[r2SCAN+rVV10] Pm-3m RuAl(110) on Fm-3m ErSb(100): W_sep = 2.46 J/m^2, smallest cross-interface atomic separation = 2.60 Å, contact potential difference Φ(RuAl) − Φ(ErSb) = 0.700 eV
[r2SCAN+rVV10] film of CaAg(010) (Cmcm) on Cu3Ge(100) (Pmmn): W_sep = 1.78 J/m^2, smallest cross-interface atomic separation = 2.71 Å, contact potential difference Φ(CaAg) − Φ(Cu3Ge) = -2.00 eV
[r2SCAN+rVV10] Fm-3m Pb(111) on Fddd Ag2SO4(001) (remark: this method failed a lab check: work of separation): W_sep = 0.840 J/m^2
[r2SCAN+rVV10] film of Pt(110) (Fm-3m) on PbPo(110) (Fm-3m), fit 2 (remark: this method failed a lab check: work of separation): W_sep = 2.54 J/m^2